## BaAg3Au2 (P6/mmm)
r²SCAN, intrinsic part, bands filled at 300 K results
σ_SH (r2SCAN): 553 ħ/e S/cm

## TiTa5C3N (P1)
r²SCAN, intrinsic part, bands filled at 300 K results
σ_SH (r2SCAN): -508 ħ/e S/cm
r²SCAN intrinsic SHC for a spin current polarized along its flow direction: 426 ħ/e S/cm

## PaNi2Ge2 (I4/mmm)
r²SCAN, intrinsic part, bands filled at 300 K results
σ_SH (r2SCAN): 143 ħ/e S/cm
r²SCAN intrinsic SHC for a spin current polarized along its flow direction: 64 ħ/e S/cm

## NaW3Te3 (P6_3/m)
r²SCAN, intrinsic part, bands filled at 300 K results
σ_SH (r2SCAN): -5 ħ/e S/cm
r²SCAN intrinsic SHC for a spin current polarized along its flow direction: 17 ħ/e S/cm

## chalcopyrite TlAgTe2
r²SCAN, intrinsic part, bands filled at 300 K results
σ_SH (r2SCAN): 17 ħ/e S/cm
r²SCAN intrinsic SHC for a spin current polarized along its flow direction: 1 ħ/e S/cm

## BiTe2 (C2/m)
r²SCAN, intrinsic part, bands filled at 300 K results
σ_SH (r2SCAN): 118 ħ/e S/cm
r²SCAN intrinsic SHC for a spin current polarized along its flow direction: 60 ħ/e S/cm

## ordered BiSb0.5As0.5 (Fd-3m)
r²SCAN, intrinsic part, bands filled at 300 K results
σ_SH (r2SCAN): 1332 ħ/e S/cm
r²SCAN intrinsic SHC for a spin current polarized along its flow direction: 0 ħ/e S/cm

## PbBi8Sb4As3 (R3m)
r²SCAN, intrinsic part, bands filled at 300 K results
σ_SH (r2SCAN): 471 ħ/e S/cm
r²SCAN intrinsic SHC for a spin current polarized along its flow direction: 388 ħ/e S/cm